R8 Ge was studied in RPBE, where its density of states within about 0.2 eV of the Fermi level equals 0.110 states/eV per atom.
Within GGA-PBEsol, a (10-10) thin film of Ta₂GaC (about 8 Å thick (on the ordered crystal's own axes), with In for the outermost Ga) is found to have a density of states within about 0.2 eV of the Fermi level of 0.565 states/eV per atom.
Within r²SCAN, a neutral Al antisite on the Cu site (Al_Cu) (site 1 of 3) in eta2-AlCu (30-atom cell) is found to have a density of states within about 0.4 eV of the Fermi level of 0.211 states/eV per atom.
Within PET-OMAD-S (machine-learned potential), AuInSn (space group #12) is found to have a lowest optical phonon at the zone centre (negative if imaginary) of 30.82 cm⁻¹.
Within GGA-PBEsol, the (11-20) face of SrCeO₃ (space group #156) (3.8 Å film) is found to have an electron affinity of 2.50 eV.
Cd incorporated on the In sublattice (Cd_In) in CuPt-type In₀.₅Al₀.₅P (1 in 13) was studied in GGA-PBE, where its lattice constant a equals 4.038 Å, its lattice constant c equals 19.94 Å, its mean distance from the doped site to its 4 nearest neighbours equals 2.538 Å and its change in volume per atom equals -0.183 %.
Within GGA-PBEsol, Sr2HfZrO6 (space group P4/mbm) is found to have an energy of formation of -3.46 eV/atom.
Within PET-OMat-S (machine-learned potential), L12 Pd₃Pt (space group #221) is found to have an elastic Debye temperature of 242.7 K.
The (0 0 1) face of α-cristobalite SiO₂ (space group #92) (5.3 Å film) was studied in GGA-PBEsol, where its surface energy equals 2.07 J/m2. Experimentally, SiO2 (amorphous) has a mean surface energy of 0.259 J/m² (296 K, surface in air, HF solution calorimetry).
Mg2SSe (space group P-4m2) was studied in GGA-PBE, where its lattice constant a equals 4.132 Å and its lattice constant c equals 5.835 Å.
Within GGA-PBE, a neutral Sc vacancy in ScTaO4 (space group C2/c) (24-atom cell) is found to have a mean outward shift of the defect site's first shell of neighbours of 0.157 Å and a largest shift of a host atom of 0.315 Å.
Within HSE06@PBE, the (0 1 0) face of monoclinic ZrO₂ (10.5 Å film) is found to have an ionization energy of 4.84 eV.